DFT results

- AlN (aluminum nitride), boron-vacancy pair (B_Al–Va_N), charge +2, spin 1/2, about Cs symmetry, nucleus: N with 4 Al at 1.84 to 1.91 Å, 1.84 Å from the atom with the most spin, mean of 2 alike: HSE06 integrated p spin density inside the atomic PAW sphere 0.019 electrons
- monoclinic ZrO2, niobium-oxygen pair (Nb_Zr–O_i), charge 0, spin 1/2, about C1 symmetry, nucleus: O with 3 Zr at 2.04 to 2.18 Å, 2.56 Å from the atom with the most spin: HSE06 (remark: this charge is never the stable one) integrated p spin density inside the atomic PAW sphere 0.025 electrons